formula & system & theory & remark & result \\
\hline
(111) surface of silicon with one H atop every top-layer Si atom & etch step (*Si)3SiF + HF(g) → (*Si)2SiF2 + *SiH (HF breaking the Si-Si back bond), lateral cell area of 1.15 nm² & r2SCAN+rVV10 & - & zero-point correction to the activation barrier from the adsorbed state -0.14 eV; ZPE correction to the transition-state energy (vs. separated reactants) -0.08 eV; ΔZPE of adsorption before reaction 0.07 eV; change in zero-point energy from the separated reactants to the product 0.03 eV \\
otherwise H-saturated Si(001)(2×1) & reaction SiH3* → SiH* + H2(g) (elimination from an adsorbed fragment; the group's H leaves with one of its own H atoms) at the two atoms of one dimer (Ge-SiH3 and Ge-H), 2.36 nm² slab cell & r2SCAN+rVV10 & - & change in activation barrier due to zero-point energy -0.11 eV \\
α-cristobalite SiO2(101) with 4.9 single silanols per nm² & reaction O-AlMe2* + OH → O-AlMe(OH)* + Me (ligand's substitution by a radical; following O-H* + AlMe3 → O-AlMe2* + CH4; the grafted Al is bonded to one O and one OH of the surface), 1.63 nm² cell & r2SCAN+rVV10 & an electron probably moves on adsorption; the surface has already gained unpaired spins & zero-point energy correction to the activation barrier from the adsorbed state -0.04 eV; zero-point correction to the adsorption energy of the unreacted molecule 0.07 eV \\
Ge(111):H (1 H per top Ge) & etch step (*Ge)SiH2F + H2O(g) → *GeH + SiH2F(OH)(g) (H2O breaking the last Si-Ge back bond), periodic slab with a lateral area of 1.25 nm² & r2SCAN+rVV10 & - & ZPE correction to the activation energy from the adsorbed state -0.03 eV; zero-point energy correction to the TS energy with respect to the isolated reactants 0.06 eV; ΔZPE for reactant adsorption 0.1 eV; zero-point vibrational energy (ZPVE) correction to the reaction energy, with reactants and products at infinite separation -0.01 eV \\